Simulation summary

Crystal & Space group & Functional & Remark & Excess enthalpy over a mechanical mixture of P6/mmm SrAu$_{3}$Ga$_{2}$ and P6/mmm BaAu$_{3}$Ga$_{2}$ [meV atom⁻¹] \\
\hline
BaSrAu$_{6}$Ga$_{4}$ & No. 191 & WC & doubtful: it includes the strain energy of another functional's geometry & -0.151 \\